Simulation summary

A neutral Pb vacancy (site 2 of 3) in Pb$_{6}$SnSe$_{7}$ in No. 139 (28-atom supercell, referenced to the pure elements) was studied in PET-OMAD-S (machine-learned potential), where its formation energy equals 2.02 eV.

A neutral F vacancy (2-fold site) in TlAlF$_{4}$ (thallium tetrafluoroaluminate) in No. 140 (24-atom supercell, referenced to the pure elements) was studied in GGA-PBE, where its formation energy equals 6.61 eV.

A neutral Ge antisite on the C site in SnGeCSi$_{5}$ in No. 1 (32-atom supercell, referenced to the pure elements) was studied in PET-OMAD-S (machine-learned potential), where its formation energy equals -1.31 eV.

Within GGA-PBEsol, a neutral H interstitial in RbThCuS3 in Cmcm (36-atom cell, from the pure elements) is found to have a formation energy of 1.70 eV.

Within PET-OMat-S (machine-learned potential), a neutral P self-interstitial in Ga$_{5}$AlP$_{3}$Sb$_{3}$ in No. 156 (36-atom supercell, referenced to the pure elements) is found to have a formation energy of 1.77 eV.

Within r2SCAN+rVV10, a neutral Pt vacancy (next to 2 Pt, 6 Si and 2 Ti) in TiPtSi$_{2}$ in No. 6 (32-atom supercell, referenced to the pure elements) (remark: doubtful: it includes the strain energy of another functional's geometry) is found to have a formation energy of 3.38 eV.

Within GGA-PBE, a neutral Al vacancy (site 3 of 4) in Ti3Al5 in Pmmm (32-atom cell, Al-rich) (remark: doubtful: it includes the strain energy of another functional's geometry) is found to have a formation energy of 1.71 eV.

Within PBE+D3, a neutral Ag self-interstitial in BaAg$_{2}$Se$_{2}$ in No. 139 (25-atom supercell, referenced to the pure elements) (remark: doubtful: it includes the strain energy of another functional's geometry) is found to have a formation energy of 2.25 eV.